Calculated properties

Formula & Space group & Functional & Electron mass within layers [m_e] & Electron density of states mass [m_e] & Effective density of conduction states at 300 K [per cm³] & Distance to the next conduction band [eV] & Hole mass [m_e] & Hole mass within layers [m_e] \\
\hline
monoclinic PbInS₂Br & P2₁/m & r2SCAN+rVV10 & 0.38 & 0.81 & 1.8e+19 & 0.61 & 0.63 & 0.42 \\